Calculated properties

According to r²SCAN+rVV10//rev-vdW-DF2, the reaction Ni(CH3C(O)CHC(CH2)O)(acac)* → Ni(acac)* + CH3C(O)CHC(CH2)O* on Al-terminated NiAl(100) (acac: acetylacetonate) (remark: the same calculation in rev-vdW-DF2 missed its lab check; the barrier may be far too high, as the path may not begin at the reactant's lowest pose) has an activation barrier relative to the adsorbed reactant of 0.85 eV.
At the r²SCAN+rVV10 level, P42/nmc-phase Hf0.5Zr0.5O2 with 3.12% Sr cation substitution, charge-compensated by vacancies on 1.56% of O sites, plus uncompensated vacancies on another 3.12% of O sites (stress-free, one quasi-random Zr16Hf15SrO61 cell) (remark: this method missed its lab check; the tetragonal cell is distorted, and is tetragonal only on average) shows an orientationally averaged static dielectric constant, clamped cell of 32.8, a lowest principal low-frequency permittivity at constant strain, electronic plus ionic of 26.2, an intermediate principal static dielectric constant at constant strain of 33.5 and a highest principal static relative permittivity at constant strain of 38.5.
According to DD-PBE0 on HSE06 geometries, the (Ti_Hf–Va_Si) defect complex in hafnon (HfSiO4) (charge -3, spin 1/2, about Cs symmetry, nucleus: Ti with 6 O at 1.75 to 2.39 Å, part of the defect, 3.73 Å from the atom with the most spin) has a local spin population from Voronoi analysis of 0.001 electrons.
At the r2SCAN level, an additional Cl atom in a-Ta4N5 (in one cell, at the most stable site, with nearby atoms Ta 2.41, Ta 2.74, Ta 2.81, Ta 2.99 Å away) (remark: a most stable site has a host atom moved to another place, and a lower one may have been missed; a learned potential made the glass) shows a wavenumber of the lowest of three localised chlorine modes in a rigid host of 186 cm^-1, a median of the three chlorine vibration frequencies in the frozen-host approximation of 211 cm^-1 and a vibrational frequency ν_max of Cl (highest of 3 modes, fixed host) of 319 cm^-1.
At the LAK on r²SCAN geometries level, a Zn atom (bonded to 4 O; 3.39 Å from the defect) at interstitial H (charge +1; as a hydroxyl; nearest metals Zn at 2.3 Å, Zn at 2.5 Å, Zn at 2.5 Å, Zn at 2.5 Å and In at 2.6 Å) in amorphous oxide of In and Zn in the atomic ratio 1:3 (remark: such values missed their lab check; a learned potential made the glass) shows an electric quadrupole interaction constant C_Q(⁶⁷Zn) of 15.3 MHz.
At the r²SCAN on r²SCAN+rVV10 geometries level, a surface Zr atom (bonded to 7 O, and to O of the adsorbate; 1.2 Å below the adsorbate-free surface's top heavy atom) beside intact adsorbed tricarbonyl(1,3-cyclohexadiene)ruthenium on hydroxylated (-111) face of monoclinic-phase ZrO2 bearing 4.5 bridging OH groups per square nanometer (coverage 0.75 per nm²) shows a ground-state Bader charge of Zr of 2.69 e and a QTAIM charge of Zr in the presence of the core hole, including the hole's charge of 2.72 e.
According to rev-vdW-DF2, an ordered monolayer of the phosphonic acid C11H23O3P (R-PO(OH)2 → RPO3H* + H*, R = undec-10-enyl, H* on a surface anion) on clean AlN(10-10) surface (2.59 molecules per nm², 2 per cell) (remark: not checked against measurements; protons moved, so the layer isn't quite the equation's product) has a monolayer formation energy per molecule from the uncoated substrate and the vapor (negative values favorable) of -7.20 eV and a reaction energy per unit area relative to the uncoated surface and gas-phase molecules (negative = favorable) of -18.7 eV/nm².
According to PBEsol ΔSCF on r²SCAN geometries, As on Si's site next to F on C's site in 4H-SiC (space group P63mc) (4H polytype, charge 0, on the Si site with 4 C at 1.89 to 1.90 Å and the C site with 4 Si at 1.89 Å, atom: C with 3 Si at 1.86 to 1.90 Å and 1 As at 2.00 Å, 2.0 Å from the defect) (remark: such values missed their lab check) has a C 1s core-level shift relative to the same site in the perfect crystal of 0.21 eV and a C 1s XPS chemical shift vs. the mean of all carbon sites in the defect-free crystal of 0.23 eV.
At the r²SCAN ΔSCF on r²SCAN+rVV10 geometries level, a surface Ru atom (bonded to 9 Ru, and to C of the adsorbate; level with the adsorbate-free surface's top heavy atom; one of 9 alike) beside the adsorbed product of the step AlMe2* → AlMe* + Me* (earlier: AlMe3 monomer dissociates at its bond to Me) on bare (0001)-oriented ruthenium surface (coverage 0.99 per nm²) (remark: its lab check passed, but had no case like this; one Me had left the Al atom beforehand, which the equation doesn't show; the product may have lower forms) shows a Ru 3d5/2 binding energy (referenced to the Fermi level, calibrated to one measured line) of 279.80 eV, a Ru 3d5/2 relative binding energy (substrate line set to zero) of -0.20 eV, an initial-state Ru 3d5/2 chemical shift referenced to the substrate signal of -0.15 eV and a final-state relaxation term in BE(Ru 3d5/2) − BE(substrate Ru 3d5/2) of -0.05 eV.
At the binary-encounter-Bethe (BEB) theory on G0W0 levels//ωB97X-D3(BJ) level, gaseous AlO(OH) (name: hydroxooxoaluminium) (remark: not checked against measurements) shows a Maxwellian-averaged ionization rate coefficient at an electron temperature of 2 eV of 2.1e-16 m³/s, a Maxwellian-averaged ionization rate coefficient at an electron temperature of 3 eV of 1.6e-15 m³/s, a Maxwellian-averaged ionization rate coefficient at an electron temperature of 5 eV of 1e-14 m³/s and a Maxwellian-averaged ionization rate coefficient at an electron temperature of 10 eV of 4.9e-14 m³/s.
At the HSE06 level, the (Ge_Ga–Mn_Ga) defect complex in α-GaN (net spin 3 μB at charge +2 and 4 μB at charge +1) (remark: the pair isn't bound at some charges) shows a configuration coordinate displacement ΔQ for the +2/+1 transition of 1.38 amu^½ Å and a maximum ionic displacement between the +2 and +1 charge states of 0.14 Å.
At the r²SCAN+rVV10 level, an S atom (in F3S; bonded to 3 F, and to O of the surface) of reacted SF4 (split into F3S (on O) and F (on Hf)) on hydroxylated (-111) surface of monoclinic HfO2 with 2.3 terminal and 2.3 bridging OH groups per nm² (coverage 0.76 per nm²) (remark: other products may be lower) shows a shortest S-F bond distance of 1.58 Å, a longest S–F bond of 1.70 Å, a length of the S-O bond to the substrate of 1.73 Å and a z − z(top heavy atom of the adsorbate-free surface) of 0.8 Å.
At the r²SCAN+rVV10//rev-vdW-DF2 level, the decomposition of chemisorbed or physisorbed SiClF3 to surface-bound SiClF2 and F on Si/Ti-terminated Ti5Si3(0001) (remark: the same calculation in rev-vdW-DF2 missed its lab check; run without spin, with rev-vdW-DF2's change with spin added; the program warned about an electronic state; the barrier may be too low, as DFT didn't follow the whole path) shows an activation barrier relative to the adsorbed reactant of 0.19 eV and an energy of the activated complex relative to the reactant in the gas phase of -1.80 eV.
At the r²SCAN+rVV10 level, the ligand transfer Cl* + Ga(CH3)3 → CH3* + GaCl(CH3)2, which hands CH3 to a top Cu atom (originally bonded to 3 Cl) on CuCl surface with (110) orientation (1.60 nm² cell) (remark: not checked against measurements; other bonds change too; the whole slab distorted, so it may not be the real surface) shows a reaction energy before product desorption, relative to the separated reactants of -0.50 eV.
According to ωB97M-V/SMD//B3LYP-D4, the aqueous cleavage of the Y-O bond of Y(OH)2(H2O)-OY(OH)2(H2O) (a cluster model of Y2O3) by F⁻ (3 further explicit waters, etchant at 1 mol/L, a path on which the metal first binds the new group) (remark: this method missed its lab check; rough, as its top isn't a saddle; the metal has fewer neighbors than in many solids, so may react far more easily than its film; the metal may hold too few waters; ωB97M-V's barriers on metals are below measured ones; forms with a further bridge, which can be much lower, were left out) has a Gibbs free energy barrier at 25 °C (largest rise from the reactants or any preceding minimum) of 29.2 kJ mol⁻¹ and a common logarithm of the transition-state theory (TST) rate per bond per second in 1 molar etchant at 25 °C of 7.7.
According to r2SCAN, the (10-10) surface of Pd2Al3 (space group P-3m1) (D513 structure, 18.2 Å slab, relaxed in the 1×1 cell, cut between atomic planes 1.22 Å apart, with Al outermost on one side and Pd and Al on the other, on the side cut with Pd and Al outermost, for the Al atom 2.30 Å below the outermost atom) has an outward displacement from the ideal bulk position of -0.04 Å, a displacement parallel to the surface from the ideal bulk site of 0.04 Å, a q_Bader of 1.85 e and a minimum Al-Pd distance of 2.43 Å.
At the RPBE on r²SCAN geometries level, osmium diffusion via vacancies in NbN (space group P-6m2, hexagonal) (on Nb's site, paired with a vacancy of Nb) (remark: not checked against measurements; activation energies built on it missed their lab check) shows an activation energy for migration within the (001) plane of 3.48 eV, an upper bound on the barrier to 3D long-range migration, Em of 4.09 eV and a highest saddle-point energy for solute jumps, relative to the most stable solute–vacancy pair of 3.22 eV.
According to PBEsol ΔSCF on r²SCAN+rVV10 geometries, a Si atom (bonded to 3 H and N) of intact adsorbed SiH3(NMe2) on Mo(110) with half a monolayer of O adsorbed at three-fold hollows in a (2×1) pattern (coverage 0.89 per nm²) (remark: its lab check passed, but had no case like this; at best metastable, as a reacted form is lower) has a Si 2p3/2 binding energy (referenced to the Fermi level, calibrated to one measured line) of 100.67 eV.
According to r2SCAN, V_In at the In core of the 30° Shockley partial dislocation in InP (space group F-43m, cubic) (Burgers vector 1/6⟨112⟩, line along ⟨110⟩, glide plane (111), core structure: glide set, with its core atoms paired along the line, one defect per 16.7 Å of line) (remark: this method missed its lab check in Si; the core shifts or is rebuilt, so it depends on the defects' spacing; a neighbour fills the vacancy at the core or in the bulk) has an Eb to the dislocation (q = 0, Eb > 0 attractive) of 1.96 eV.
According to r2SCAN, ZnO (space group P6_3mc) doped with 5.9×10²⁰ cm⁻³ of Br replacing 1.39% of the O atoms (periodic array of neutral dopants, at the undoped r2SCAN lattice, site symmetry 3m) (remark: not checked against measurements) has an average distance from Br to its nearest neighbors of 2.472 Å, a shortest Br nearest-neighbor distance of 2.460 Å, a longest Br nearest-neighbor bond length of 2.507 Å, a displacement Δr of Br relative to the host lattice site of 0.06 Å and an average first-nearest-neighbor (1NN) distance at the host site prior to substitution of 1.973 Å.
According to optB88-vdW//rev-vdW-DF2, H loss from CH2CHCHCH2* to give CH2CHCHCH* and H* on the Si-terminated (10-11) facet of hexagonal-phase MoSi2 (remark: the same calculation in rev-vdW-DF2 missed its lab check) has an activation barrier relative to the adsorbed reactant of 0.84 eV and an energy of the activated complex relative to the reactant in the gas phase of -0.70 eV.
At the r²SCAN+rVV10//rev-vdW-DF2 level, adsorbed ZrCl3 on the Al-terminated ZrAl3(110) slab in the D0₂₃ structure (remark: the same calculation in rev-vdW-DF2 missed its lab check on binding energies) shows a harmonic-oscillator adsorption free energy at 10 Pa, 200 °C of -1.55 eV, a harmonic-oscillator adsorption free energy at 10 Pa, 300 °C of -1.27 eV and a harmonic-oscillator adsorption free energy at 10 Pa, 400 °C of -1.00 eV.
According to rev-vdW-DF2, CH3C(O)2CHC(CH3)O(a) → CH3C(O)2CHC(CH2)O(a) + H(a) on the Rh(100) facet (remark: not checked against measurements) has a ΔEr (each adsorbed species calculated separately) of -0.55 eV.
According to r2SCAN, substitutional Ni on the Ga site at the Ga core of the undissociated 60° dislocation in GaAs (space group F-43m, cubic) (Burgers vector 1/2⟨110⟩, line along ⟨110⟩, glide plane (111), core structure: glide set, with a 5/7 ring and a single period, one defect per 16.0 Å of line) has a dNN(Ni) at the dislocation core, q = -1 of 2.34 Å, a q_Löwdin(Ni) at the dislocation core, defect charge q = -1 of 0.79 e, a m_Hirshfeld(Ni) at the dislocation core, q = -1 of 1.20 Bohr magnetons, a lowest-energy site to core center distance (q = -1) of 3.3 Å and an excess Voronoi volume of its most stable site in the clean dislocation core, for charge state -1 of -1.1 %.
At the rev-vdW-DF2//r²SCAN+rVV10 level, the etch step *RuF + *F → RuF2(g) (the Ru is an adatom, and takes F from the terrace) on RuAl(110) with 1.0 F per nm² on its terrace (1.00 nm² cell) (remark: not checked against measurements; its electronic state is in doubt; r2SCAN+rVV10's magnetism here may be an artefact) shows an energy barrier of 0.96 eV.
According to r2SCAN, an O atom (bonded to 1 In, 1 Ga and 2 Zn; 3.44 Å from the defect) at an O vacancy holding two H (charge 0; as two H on metals; the missing O was bonded to 4 Zn; nearest metals Zn at 1.9 Å, Zn at 1.9 Å, Zn at 1.9 Å, Zn at 2.2 Å and Ga at 3.5 Å) in a-InGaZnO (In:Ga:Zn = 5:1:6) (remark: such values missed their lab check; a learned potential made the glass) has a ¹⁷O quadrupole coupling C_Q (eQV_zz/h) of -1.29 MHz and an EFG tensor asymmetry of 0.83.
According to optB88-vdW//rev-vdW-DF2, the reaction WOF4* → WF4* + O* on Si-terminated tetragonal WSi2(112) precovered with 5.6 I per nm² (1.24 nm² cell) (remark: the same calculation in rev-vdW-DF2 missed its lab check on clean surfaces' barriers; the layer has a lower arrangement that the search missed; the surface itself rearranges; the layer rearranges into a higher form than its reference, and a lower one may exist; may include a further rebuilding of the surface; DFT didn't follow the whole path; it binds differently on the clean surface; the clean surface's value is doubtful) has a transition-state energy relative to that on the clean surface, both referenced to the gas phase of 1.26 eV.
According to optB86b-vdW, a PtSSe (Se-Pt-S from the bottom) on PtS2 bilayer in AbC CbA stacking (sites lettered from the bottom, anions in capitals, strained to a common lattice) (remark: not checked against measurements; sensitive to the choice of valence shells) has a total energy minus that of the AbC AcB-stacked structure of 112.62 meV per unit cell and a spacing of the atomic planes bounding the van der Waals gap of 3.706 Å.
According to r²SCAN with HSE06 band edges, Si_Zn in ordered Mg0.5Zn0.5O (space group Pmc2_1, orthorhombic) (an ordered alloy) (remark: a further charge may be stable) has an upper limit of the stable charge-state range of 2 e and a minimum stable charge q_min of 1 e.
According to HSE06 on r²SCAN+rVV10 geometries, ZrO2:Al,Si (antipolar Pbca, Al = 6.25% of cations, Si = 3.12% of cations, compensating V_O = 1.56% of O sites) (stress-free, one quasi-random Zr29Al2SiO63 cell) (remark: not checked against measurements; the polar phase is strongly distorted) has an energy relative to the polar orthorhombic Pca2_1 phase of 23.6 meV per formula unit.
At the rev-vdW-DF2 level, the band of the antisymmetric C-H stretch of CH3 bonded to O (6 modes per cell) at the reacting site before the step O-Hf(OMe)3* + H2O → O-Hf(OH)(OMe)2* + MeOH (earlier: Hf(OMe)4 monomer binds at O-H and loses OMe as MeOH) on hydroxylated (101) face of α-cristobalite SiO2 with 4.9 OH nm⁻² present as single silanols (1.6 nm² cell) (remark: not checked against measurements) shows an out-of-plane IR intensity per cell of 39 km/mol.
At the r²SCAN ΔSCF on r²SCAN+rVV10 geometries level, a surface O atom (bonded to 2 Y, and to Si of the adsorbate; 0.2 Å above the adsorbate-free surface's top heavy atom) beside the adsorbed product of the step O-H* + SiH3(NiPr2) → O-SiH3* + HNiPr2 on hydroxylated (111) surface of bixbyite-type Y2O3 with a bridging OH coverage of 3.1 nm⁻² (coverage 0.52 per nm²) (remark: its lab check passed, but had no case like this; the product may have lower forms) shows an O 1s core ionization energy (relative to the vacuum level of the surface with no adsorbate, calibrated using one experimental peak) of 534.88 eV, an O 1s relative binding energy (substrate line set to zero) of 1.98 eV, an initial-state O 1s chemical shift referenced to the substrate signal of 1.09 eV and a final-state relaxation term in BE(O 1s) − BE(substrate O 1s) of 0.89 eV.